Calculated properties

r2SCAN meta-GGA predicts that NaCuH3 (I4/mcm, #140) has a volume of 8 Å3/atom. r2SCAN meta-GGA predicts that PbCu2O2 (C2/c, #15) has an average electron effective mass of 0.43 m_0. optB86b-vdW predicts that RhSeBr (P6_3mc, #186) has a total magnetic moment per atom of 0.0 μ_B/atom. r2SCAN meta-GGA predicts that GeSi2O6 (P2_1, #4) has a mass density of 2.87 g/cc and a cohesive energy of 5.95 eV/atom.